Calculated properties

According to r2SCAN ΔSCF on HSE06 geometries, a Zr atom (bonded to 6 O at 2.05 to 2.26 Å and 1 Si at 2.83 Å; 4.0 Å from the defect's centre; 1.4 Å into the orthorhombic Hf0.5Zr0.5O2 from the interface) at an O vacancy with added H (charge -1; 0.3 Å into the amorphous SiO2 from the interface) in a stack of Hf0.5Zr0.5O2 (orthorhombic, (100) orientation) on SiO2 (amorphous) (remark: atoms' shifts narrowly missed their lab check; one small model of the interface; the alloy is an ordered stand-in; atoms move off their sites) has an EB(Zr 3d, with defect) − EB(Zr 3d, same atom without defect) of -0.72 eV. According to PBEsol ΔSCF on HSE06 geometries, a Zr atom (bonded to 6 O at 1.94 to 2.64 Å; 2.1 Å from the defect's centre; 4.6 Å into the amorphous ZrO2 from the interface) at an O vacancy (charge +1; spin moment 1 μB; 5.7 Å into the amorphous ZrO2 from the interface) in a stack of amorphous ZrO2/amorphous Al2O3 heterostructure (remark: atoms' shifts narrowly missed their lab check; one small model of the interface; the mean of any spin-split line; includes a move of the unpaired electrons, which photoemission may not show) has a Zr 3d core-electron binding energy shift (ΔCEBE), zeroed at the interior average of the amorphous ZrO2 film without the defect of -0.30 eV.